First-principles data

At the DFT-r2SCAN level, model 2 of the a-HfO2/a-SiO2 interface with a nearby O vacancy and added F (0.3 Å into the amorphous HfO2 from interface 1) (remark: one site in one model; not checked against measurements) shows an energy to release F to an interstitial site 5.5 Å into amorphous SiO2, Fermi level at the CBM of amorphous HfO2 of -0.43 eV.